IrNbSi (Pnma, #62), at the lattice parameters of ZrIrSi by DFT-r2SCAN → average nearest-neighbor distance 2.559 angstrom, mean Nb-site bond distance (CN = 16) 3.080 angstrom
LaBi2O4Cl (P4/mmm), on the lattice of TmBi2O4Cl by DFT-PBEsol → average nearest-neighbor distance 2.367 angstrom, mean La-site bond distance (CN = 8) 2.439 angstrom